Computed values

amorphous InGaZnO4 (cooled at 270 K/ps), O atom (bonded to 1 In, 1 Ga and 2 Zn; 2.89 Å from the defect) at an O vacancy (charge +2; the missing O was bonded to 1 In, 1 Ga and 1 Zn; nearest metals Zn at 1.9 Å, In at 2.2 Å, Zn at 2.5 Å, Ga at 3.1 Å and Zn at 3.4 Å) by r2SCAN meta-GGA (remark: such values missed their lab check; a learned potential made the glass; includes a lasting rearrangement of the glass) → ¹⁷O QCC (C_Q) 3.06 MHz, electric-field-gradient (EFG) asymmetry η 0.77
amorphous ternary oxide containing indium and gallium in a mole ratio of 2 to 1, O atom (bonded to 3 In and 1 Ga at 1.92 to 2.25 Å), defect-free, quenched sample 7 by LAK on r²SCAN geometries (remark: such values missed their lab check; a learned potential made the glass) → ¹⁷O QCC (C_Q) -1.71 MHz
amorphous Ga-Zn oxide (Ga:Zn = 1:1), O atom (bonded to 4 Zn; 3.30 Å from the defect) at interstitial H (charge -1; as H on metal; nearest metals Ga at 1.6 Å, Ga at 2.5 Å, Zn at 2.7 Å, Ga at 2.8 Å and Zn at 3.0 Å) by r2SCAN meta-GGA (remark: such values missed their lab check; a learned potential made the glass; usually not the lowest form at this charge; includes a lasting rearrangement of the glass) → ¹⁷O QCC (C_Q) 1.66 MHz, electric-field-gradient (EFG) asymmetry η 0.86
amorphous indium gallium zinc oxide with an atomic ratio of In:Ga:Zn = 1:4:1, O atom (bonded to 1 In, 1 Ga and 1 Zn at 1.81 to 2.17 Å), defect-free, quenched sample 5 by r²SCAN with semicore states (remark: such values missed their lab check; a learned potential made the glass) → ¹⁷O QCC (C_Q) -3.73 MHz
amorphous ternary oxide containing indium and zinc in a mole ratio of 5 to 1, O atom (bonded to 3 In and 1 Zn; 3.71 Å from the defect) at an O vacancy (charge +2; the missing O was bonded to 1 In and 2 Zn; nearest metals Zn at 2.0 Å, Zn at 2.1 Å, In at 2.3 Å, Zn at 3.2 Å and In at 3.6 Å) by HSE06 on r²SCAN geometries (remark: such values missed their lab check; a learned potential made the glass) → ¹⁷O QCC (C_Q) -2.39 MHz
amorphous indium gallium zinc oxide with an atomic ratio of In:Ga:Zn = 3:2:1, O atom (neighbours Ga at 1.89 Å (which has 4 O), In at 2.25 Å (5 O), In at 2.35 Å (6 O), In at 2.36 Å (5 O); 2.48 Å from the defect) at an O vacancy holding one H (charge +1; as H on metal; the missing O was bonded to 4 In; nearest metals In at 2.0 Å, In at 2.2 Å, In at 2.2 Å, In at 2.3 Å and Ga at 3.3 Å) by HSE06 on r²SCAN geometries (remark: such values missed their lab check; a learned potential made the glass) → ¹⁷O QCC (C_Q) -2.44 MHz, electric-field-gradient (EFG) asymmetry η 0.54
amorphous In-Ga-Zn oxide (In:Ga:Zn = 1:2:1), O atom (bonded to 3 Ga; 2.66 Å from the defect) at an O vacancy (charge +2; the missing O was bonded to 1 In, 1 Ga and 1 Zn; nearest metals Ga at 1.9 Å, Zn at 2.1 Å, In at 3.0 Å, In at 3.1 Å and In at 3.4 Å) by LAK on r²SCAN geometries (remark: such values missed their lab check; a learned potential made the glass; the structure isn't a minimum in HSE06; includes a lasting rearrangement of the glass) → ¹⁷O QCC (C_Q) 6.00 MHz
amorphous ternary oxide containing indium and gallium in a mole ratio of 1 to 5, O atom (bonded to 3 Ga; 2.48 Å from the defect) at interstitial H (charge -1; as H on metal; nearest metals Ga at 1.6 Å, Ga at 1.9 Å, Ga at 2.6 Å, Ga at 2.9 Å and Ga at 3.0 Å) by HSE06 on r²SCAN geometries (remark: such values missed their lab check; a learned potential made the glass; usually not the lowest form at this charge) → ¹⁷O QCC (C_Q) 6.04 MHz
amorphous ternary oxide containing gallium and zinc in a mole ratio of 1 to 2, O atom (bonded to 2 Ga and 1 Zn; 1.87 Å from the defect) at interstitial H (charge -1; as a hydroxyl; nearest metals Ga at 2.3 Å, Zn at 2.4 Å, Ga at 2.6 Å, Ga at 2.7 Å and Zn at 2.8 Å) by r2SCAN meta-GGA (remark: such values missed their lab check; a learned potential made the glass; it may ionize in a larger cell; metals trap two of the electrons, and in HSE06 such forms are almost never as stable as charge +1) → ¹⁷O QCC (C_Q) 5.56 MHz, electric-field-gradient (EFG) asymmetry η 0.53
amorphous indium gallium zinc oxide with an atomic ratio of In:Ga:Zn = 3:1:1, O atom (bonded to 1 In and 2 Ga; 3.82 Å from the defect) at interstitial H (charge -1; as a hydroxyl; nearest metals Ga at 2.5 Å, In at 2.7 Å, Ga at 2.7 Å, In at 2.9 Å and Ga at 3.1 Å) by r2SCAN meta-GGA (remark: such values missed their lab check; a learned potential made the glass; it may ionize in a larger cell; metals trap two of the electrons, and in HSE06 such forms are almost never as stable as charge +1; includes a lasting rearrangement of the glass) → ¹⁷O QCC (C_Q) 4.56 MHz, electric-field-gradient (EFG) asymmetry η 0.84
amorphous indium gallium zinc oxide with an atomic ratio of In:Ga:Zn = 5:1:3, O atom (neighbours Ga at 1.84 Å (which has 4 O), Zn at 1.94 Å (4 O), Zn at 2.20 Å (5 O), Zn at 2.40 Å (5 O); 3.26 Å from the defect) at an O vacancy (charge +2; the missing O was bonded to 2 In and 2 Zn; nearest metals Zn at 2.4 Å, In at 2.6 Å, Zn at 2.6 Å, In at 2.7 Å and In at 3.3 Å) by HSE06 on r²SCAN geometries (remark: such values missed their lab check; a learned potential made the glass; includes a lasting rearrangement of the glass) → ¹⁷O QCC (C_Q) 3.18 MHz, electric-field-gradient (EFG) asymmetry η 0.64
amorphous ternary oxide containing indium and gallium in a mole ratio of 1 to 1, O atom (bonded to 1 In and 2 Ga at 1.86 to 2.03 Å), defect-free, quenched sample 8 by LAK on r²SCAN geometries (remark: such values missed their lab check; a learned potential made the glass) → ¹⁷O QCC (C_Q) 3.95 MHz